Computed values

When VTaSe₄ in P-6m2, No. 187 (ferromagnetic configuration) is calculated with GGA-PBE, the density of states within about 0.4 eV of the Fermi level is 0.529 states/eV per atom, the spin polarisation near the Fermi level is -11.89 % and the largest spin moment on one atom is 0.889 μB. When Ba2LaFe3O9 in P-3m1 is calculated with SCAN, the density of states within about 0.4 eV of the Fermi level is 0.222 states/eV per atom, the spin polarisation near the Fermi level is -12.28 % and the largest spin moment on one atom is 3.431 μB. When In₇AlN₆Sb₂ in Pm, No. 6 is calculated with GGA-PBEsol, the density of states within about 0.4 eV of the Fermi level is 0.158 states/eV per atom. We ran PBE+D3(BJ) on TiMo₂NbS₈ in P3m1, No. 156 (+2% (0001) biaxial strain, out-of-plane dimension fixed) and found that its density of states within about 0.4 eV of the Fermi level is 0.322 states/eV per atom, its energy relative to the unstrained cell is 10.10 meV/atom and its mean in-plane stress, positive in tension is 4.744 GPa. When Zr₂Al₃C₄ in P6₃/mmc, No. 194 (applied [0001]–[11-20] shear of +3%) is calculated with r2SCAN meta-GGA, the density of states within about 0.4 eV of the Fermi level is 0.105 states/eV per atom, the energy relative to the unstrained cell is 5.909 meV/atom and the shear stress is 5.282 GPa. When Sc2Ta2Al3GaSi4 in C2 (-3% biaxial strain in the (001) plane, other dimensions held) is calculated with GGA-PBE, the density of states within about 0.4 eV of the Fermi level is 0.638 states/eV per atom, the energy relative to the unstrained cell is 30.50 meV/atom and the mean in-plane stress, positive in tension is -10.47 GPa. When Mg₁₇La₂ in P6₃/mmc, No. 194 (-2% equibiaxial strain in (11-20)) is calculated with GGA-PBE, the density of states within about 0.4 eV of the Fermi level is 0.456 states/eV per atom, the energy relative to the unstrained cell is 5.500 meV/atom and the mean in-plane stress, positive in tension is -1.829 GPa. When Zr₂WMoS₈ in P3m1, No. 156 (uniaxial strain ∥ [1-100]: +0.75%) is calculated with PBE+D3(BJ) (remark: doubtful), the density of states within about 0.4 eV of the Fermi level is 0.157 states/eV per atom. We ran GGA-PBEsol on CoPt₂Ni in Cmmm, No. 65 (+0.75% equibiaxial strain in (100)) (remark: not the ground state) and found that its density of states within about 0.4 eV of the Fermi level is 1.563 states/eV per atom, its largest spin moment on one atom is 1.842 μB, its energy relative to the unstrained cell is 1.899 meV/atom and its mean in-plane stress, positive in tension is 3.221 GPa. When Mg5Co9As7 in P-6 (on the lattice of Mg5Co9P7) is calculated with GGA-PBE, the density of states within about 0.4 eV of the Fermi level is 0.634 states/eV per atom. When Nb₂Se₅ in Pbam, No. 55 (at 2 GPa) is calculated with DFT-LDA, the density of states within about 0.4 eV of the Fermi level is 0.285 states/eV per atom. We ran WC on CrPdOSe in Pm, No. 6 (uniaxial strain ∥ [001]: +1.6%) and found that its density of states within about 0.4 eV of the Fermi level is 0.596 states/eV per atom and its largest spin moment on one atom is 2.407 μB. When BaMo₆S₈ Chevrel phase (+1.6% (0001) biaxial strain, out-of-plane dimension fixed) is calculated with GGA-PBEsol (remark: doubtful), the density of states within about 0.4 eV of the Fermi level is 0.487 states/eV per atom. We ran r2SCAN meta-GGA on PbSnGe2 in P3m1 and found that its density of states within about 0.4 eV of the Fermi level is 0.115 states/eV per atom. When Bi3InGa2N6 in P3m1 is calculated with r2SCAN meta-GGA, the density of states within about 0.4 eV of the Fermi level is 0.240 states/eV per atom. We ran r2SCAN meta-GGA on Si₇Ge₃Sn₄ in R3m, No. 160 (at 4.5 GPa) and found that its density of states within about 0.4 eV of the Fermi level is 0.102 states/eV per atom. We ran GGA-PBEsol on HfZrNb₂Si₈ in Imm2, No. 44 and found that its density of states within about 0.4 eV of the Fermi level is 0.410 states/eV per atom. We ran GGA-PBEsol on SrCoSeO₂ in P4/mmm, No. 123 (remark: doubtful: the average over energy may be far from the value at the Fermi level itself, and can even change the other way) and found that its density of states within about 0.4 eV of the Fermi level is 0.786 states/eV per atom. We ran GGA-PBE on RuCo₂NiSi₈ in C2/m, No. 12 (at 3 GPa) and found that its density of states within about 0.4 eV of the Fermi level is 0.359 states/eV per atom. When RuPtCu2Al8 in C222 (-2.25% biaxial strain in the (001) plane, other dimensions held) is calculated with TPSS, the density of states within about 0.4 eV of the Fermi level is 0.399 states/eV per atom. We ran GGA-PBEsol on HfZr3N4 in P-3m1 (at 8 GPa) and found that its density of states within about 0.4 eV of the Fermi level is 0.251 states/eV per atom. We ran GGA-PBEsol on Ni5Cu3In4 in P3m1 (+2% uniaxial strain along [0001]) and found that its density of states within about 0.4 eV of the Fermi level is 0.553 states/eV per atom, its energy relative to the unstrained cell is 3.092 meV/atom and its uniaxial stress, positive in tension is 3.500 GPa. We ran r2SCAN+rVV10 on NbW3S2Se6 in P3m1 (+2.4% biaxial strain in the (0001) plane) and found that its density of states within about 0.4 eV of the Fermi level is 0.212 states/eV per atom. We ran GGA-PBE on Ta3WC4 in C2/c and found that its density of states within about 0.4 eV of the Fermi level is 0.329 states/eV per atom and its energy relative to the C2/m order with 46% unlike pairs is 1.394 meV/atom. We ran r2SCAN meta-GGA on orthorhombic dinickel germanide (-2% equibiaxial strain in (100)) and found that its density of states within about 0.4 eV of the Fermi level is 0.426 states/eV per atom. We ran r2SCAN meta-GGA on Fe3C2 in Pnma and found that its density of states within about 0.4 eV of the Fermi level is 0.532 states/eV per atom, its spin polarisation near the Fermi level is -28.83 % and its largest spin moment on one atom is 2.252 μB. We ran GGA-PBE on CoNiO₂ in P2/m, No. 10 (+2.4% (100) biaxial strain, out-of-plane dimension fixed) (remark: doubtful) and found that its density of states within about 0.4 eV of the Fermi level is 0.867 states/eV per atom. When face-centered cubic palladium is calculated with r2SCAN meta-GGA (remark: doubtful), the density of states within about 0.4 eV of the Fermi level is 1.575 states/eV per atom. When CsCl-type MnHg in Pm-3m, No. 221 is calculated with GGA-PBE, the density of states within about 0.4 eV of the Fermi level is 0.612 states/eV per atom, the highest zone-centre vibration of the computed cell is 156.2 cm⁻¹ and the largest spin moment on one atom is 3.819 μB. In experiments on it, the ordered moment is 3.7 μB (powder, for Mn, neutron diffraction). When BaMoP₂O₈ in C2/m, No. 12 (uniaxial strain ∥ [001]: -2%) is calculated with DFT-LDA (remark: doubtful), the density of states within about 0.4 eV of the Fermi level is 0.255 states/eV per atom and the spin polarisation near the Fermi level is 87.04 %. When HfTa3Se5O3 in Pmm2 is calculated with GGA-PBEsol, the density of states within about 0.4 eV of the Fermi level is 0.290 states/eV per atom. When ZrTa2C3 in P21/m (+1% uniaxial strain along [001]) is calculated with GGA-PBEsol, the density of states within about 0.4 eV of the Fermi level is 0.288 states/eV per atom, the energy relative to the unstrained cell is 1.584 meV/atom and the uniaxial stress, positive in tension is 4.438 GPa.